With TASK, we obtain for ScY2AlN4 (space group P2/m) a reciprocal of the direction-averaged inverse hole effective mass of 0.400 m_0.
With DFT (PBEsol), we obtain for Sr₂CaSe₃ (space group #164) a reciprocal of the direction-averaged inverse hole effective mass of 0.390 m_0, a Hill shear modulus of 30.55 GPa, a Young's modulus (Voigt–Reuss–Hill average) of 75.43 GPa, an elastic stiffness coefficient c11 of 85.34 GPa and an elastic stiffness coefficient c12 of 24.49 GPa.
With TASK, we obtain for Sc₂BiSbO₈ (space group #71) a reciprocal of the direction-averaged inverse hole effective mass of 1.689 m_0.
With WC, we obtain for KIrS₂ (space group #164) a reciprocal of the direction-averaged inverse hole effective mass of 0.921 m_0.
With SOGGA, we obtain for RbKCl2 (space group Fm-3m) a reciprocal of the direction-averaged inverse hole effective mass of 1.337 m_0, a Hill shear modulus of 11.11 GPa, a Young's modulus (Voigt–Reuss–Hill average) of 28.29 GPa, an elastic stiffness coefficient c11 of 47.64 GPa and an elastic stiffness coefficient c12 of 7.40 GPa. In experiments on K0.5Rb0.5Cl (alloy, rock salt, Fm-3m), the shear modulus is 8.34 GPa (300 K, Hill average from single-crystal constants, resonance).
Calculations on CsRbThPbS₄ (space group #10) with DFT (PBEsol) yield a reciprocal of the direction-averaged inverse hole effective mass of 0.611 m_0, a Hill shear modulus of 21.66 GPa, a Young's modulus (Voigt–Reuss–Hill average) of 55.13 GPa, a largest normal-mode wavenumber at the simulation cell's Brillouin-zone center of 285.7 cm^-1, a mixing energy relative to Rb₂ThPbS₄ and Cs₂ThPbS₄ in the P2/m structure of -4.576 meV per atom and a Voigt-Reuss-Hill Poisson ratio ν_VRH of 0.273.
With r2SCAN+SOC, we obtain for ordered Na₂LiP₀.₅Sb₀.₅ (space group #38) a reciprocal of the direction-averaged inverse hole effective mass of 0.678 m_0.
Calculations on HfSnPtS₆ (space group #156) with DFT-LDA yield a reciprocal of the direction-averaged inverse hole effective mass of 1.336 m_0.
With DFT (r2SCAN), we obtain for BeZn2SSe2 (space group Imm2) a reciprocal of the direction-averaged inverse hole effective mass of 0.375 m_0.
With DFT (PBEsol), we obtain for In2TiO5 (space group Cmcm) a reciprocal of the direction-averaged inverse hole effective mass of 1.475 m_0, a Hill shear modulus of 51.20 GPa, a Young's modulus (Voigt–Reuss–Hill average) of 139.0 GPa, a Voigt-Reuss-Hill Poisson ratio ν_VRH of 0.357 and a longitudinal sound velocity vl (polycrystalline) of 6.437 km/s.
Calculations on ordered CdGeP₁.₅Sb₀.₅ (space group #5) with DFT (r2SCAN) yield a reciprocal of the direction-averaged inverse hole effective mass of 0.129 m_0.
With DFT (PBEsol), we obtain for RbKCdO₂ (space group #107) a reciprocal of the direction-averaged inverse hole effective mass of 1.984 m_0, a Hill shear modulus of 12.91 GPa, a Young's modulus (Voigt–Reuss–Hill average) of 33.80 GPa, an elastic stiffness coefficient c11 of 38.91 GPa and an elastic stiffness coefficient c12 of 15.95 GPa.
Calculations on Li₂PbF₆ (space group #162) with optB88-vdW (remark: doubtful) yield a reciprocal of the direction-averaged inverse hole effective mass of 7.888 m_0.
Calculations on MgNbVO2F8 (space group Cm) with LDA+U (remark: doubtful) yield a reciprocal of the direction-averaged inverse hole effective mass of 7.090 m_0.
Calculations on Ba₃Zn₃SbAs₂H₃ (space group #146) with WC yield a reciprocal of the direction-averaged inverse hole effective mass of 0.840 m_0.
Calculations on SrAl₂C₂ (space group #164) with DFT-LDA yield a reciprocal of the direction-averaged inverse hole effective mass of 0.465 m_0.
Calculations on TaInF₆ (space group #225) with DFT (PBEsol) yield a reciprocal of the direction-averaged inverse hole effective mass of 1.027 m_0, a Hill shear modulus of 3.39 GPa, a Young's modulus (Voigt–Reuss–Hill average) of 9.50 GPa, an elastic stiffness coefficient c11 of 34.11 GPa and an elastic stiffness coefficient c12 of 6.68 GPa.
Calculations on Rb3KS2 (space group P-4m2) with DFT-LDA yield a reciprocal of the direction-averaged inverse hole effective mass of 2.509 m_0.
Calculations on SiMoO₅ (space group #15) with r2SCAN+D3(BJ) yield a reciprocal of the direction-averaged inverse hole effective mass of 4.252 m_0 and a largest normal-mode wavenumber at the simulation cell's Brillouin-zone center of 1077 cm^-1.
Calculations on Ag2CdSiSe2Te2 (space group C2) with DFT (PBEsol) yield a reciprocal of the direction-averaged inverse hole effective mass of 0.333 m_0, a Hill shear modulus of 14.92 GPa, a Young's modulus (Voigt–Reuss–Hill average) of 40.62 GPa, a largest normal-mode wavenumber at the simulation cell's Brillouin-zone center of 384.8 cm^-1, a Voigt-Reuss-Hill Poisson ratio ν_VRH of 0.361 and a longitudinal sound velocity vl (polycrystalline) of 3.442 km/s.
Calculations on KTlH2Br4 (space group I422) with DFT (PBEsol) yield a reciprocal of the direction-averaged inverse hole effective mass of 0.612 m_0, a Hill shear modulus of 7.27 GPa, a Young's modulus (Voigt–Reuss–Hill average) of 18.88 GPa, an elastic stiffness coefficient c11 of 28.76 GPa and an elastic stiffness coefficient c12 of 16.04 GPa.
With DFT-LDA, we obtain for AsSBr (space group #2) (remark: doubtful) a reciprocal of the direction-averaged inverse hole effective mass of 0.732 m_0.
Calculations on InAl2P2N (space group Imm2) with PBEsol+D3(BJ) (remark: doubtful) yield a reciprocal of the direction-averaged inverse hole effective mass of 0.272 m_0.
With r2SCAN-L, we obtain for CsRb₂Ir₃Se₆ (space group #8) (remark: doubtful) a reciprocal of the direction-averaged inverse hole effective mass of 0.942 m_0.
With DFT (PBEsol), we obtain for ordered Cd₀.₂₅Hg₀.₂₅Zn₀.₅S (space group #8) a reciprocal of the direction-averaged inverse hole effective mass of 0.300 m_0, a Hill shear modulus of 23.23 GPa, a Young's modulus (Voigt–Reuss–Hill average) of 62.58 GPa, a Voigt-Reuss-Hill Poisson ratio ν_VRH of 0.347 and a longitudinal sound velocity vl (polycrystalline) of 4.281 km/s.
Calculations on SrCaNBr (space group #10) with DFT (PBEsol) (remark: doubtful) yield a reciprocal of the direction-averaged inverse hole effective mass of 2.048 m_0.
With DFT-LDA, we obtain for BiSbIn₂O₆ (space group #31) a reciprocal of the direction-averaged inverse hole effective mass of 2.545 m_0 and a mixing energy relative to BiInO₃ and SbInO₃ in the Pnma structure of 5.247 meV per atom.
With r2SCAN+D3(BJ)-ATM, we obtain for Ag2ScF5 (space group Immm) (remark: doubtful) a reciprocal of the direction-averaged inverse hole effective mass of 2.932 m_0.
Calculations on ordered In₀.₈Al₀.₂P₀.₂As₀.₈ (space group #44) with DFT (r2SCAN) yield a reciprocal of the direction-averaged inverse hole effective mass of 0.121 m_0.
Calculations on ordered In₀.₅Ga₀.₅Te₀.₂₅Se₀.₂₅S₀.₅ (space group #8) with r2SCAN+D3(BJ) yield a reciprocal of the direction-averaged inverse hole effective mass of 0.330 m_0, a largest normal-mode wavenumber at the simulation cell's Brillouin-zone center of 326.2 cm^-1 and a mixing energy relative to Ga₄TeSeS₂ and In₄TeSeS₂ in the Cm structure of 9.828 meV per atom.
With DFT (PBEsol), we obtain for Na₃NbSe₄ (space group #217) a reciprocal of the direction-averaged inverse hole effective mass of 0.601 m_0, an elastic stiffness coefficient c11 of 42.24 GPa, an elastic stiffness coefficient c12 of 13.29 GPa, an elastic stiffness coefficient c44 of -0.99 GPa and a Hill shear modulus of 3.34 GPa.
Calculations on Zn₂SnTeSe₃ (space group #8) with hybrid DFT (HSE06) yield a reciprocal of the direction-averaged inverse hole effective mass of 0.296 m_0 and a mixing energy relative to Zn₂SnSe₄ and Zn₂SnTe₄ in the P4̄2m structure of 9.520 meV per atom.